Computed values

| formula | symmetry | functional | result |
|---|---|---|---|
| Tl3PaI2Br6 | C2/m | r2SCAN+rVV10 | Tl 6s orbital occupancy per atom 2.0; mean energy of the filled thallium 6s states measured from the valence band edge -4.27 eV; Tl 6p orbital occupancy per atom 0.8; Pa 6d orbital occupancy per atom 2.6; Pa 5f orbital occupancy per atom 1.6; mean energy of the filled protactinium 5f states measured from the valence band edge -2.56 eV |
| Ca4PI5 | C2/m | r2SCAN+rVV10 | P 3p orbital occupancy per atom 5.0; mean energy of the filled phosphorus 3p states measured from the valence band edge -0.56 eV; I 5p orbital occupancy per atom 5.7; mean energy of the filled iodine 5p states measured from the valence band edge -2.46 eV |
| Li3MnSbO6 | C2 | r2SCAN+U | O 2p orbital occupancy per atom 5.1; mean energy of the filled oxygen 2p states measured from the valence band edge -2.11 eV |
| BaScS2F | P4/mmm | r2SCAN | F 2p orbital occupancy per atom 5.6; mean energy of the filled fluorine 2p states measured from the valence band edge -5.61 eV |
| C12H13BN8 | P21 | r2SCAN+rVV10 | C 2p orbital occupancy per atom 2.7; mean energy of the filled carbon 2p states measured from the valence band edge -4.95 eV; H 1s orbital occupancy per atom 0.7; mean energy of the filled hydrogen 1s states measured from the valence band edge -6.75 eV; B 2p orbital occupancy per atom 1.5; mean energy of the filled boron 2p states measured from the valence band edge -6.84 eV |
| cesium oxide Cs2O2 | Immm | r2SCAN+rVV10 | Cs 5p orbital occupancy per atom 5.9; mean energy of the filled cesium 5p states measured from the valence band edge -8.93 eV; O 2p orbital occupancy per atom 4.7; mean energy of the filled oxygen 2p states measured from the valence band edge -2.86 eV |
| BaIrZn3 | Imma | r2SCAN | Ba 5p orbital occupancy per atom 6.0; normalized first moment of the occupied Ba 5p projected density of states about E_F -14.09 eV; Ir 5d orbital occupancy per atom 8.7; normalized first moment of the occupied Ir 5d projected density of states about E_F -2.48 eV; Zn 3d orbital occupancy per atom 10; normalized first moment of the occupied Zn 3d projected density of states about E_F -7.10 eV |
| Ga2AtBr | C2/m | r2SCAN+rVV10 | Ga 4s orbital occupancy per atom 1.2; mean energy of the filled gallium 4s states measured from the valence band edge -6.84 eV; Ga 4p orbital occupancy per atom 1.7; At 6p orbital occupancy per atom 5.1; mean energy of the filled astatine 6p states measured from the valence band edge -2.88 eV; Br 4p orbital occupancy per atom 5.3 |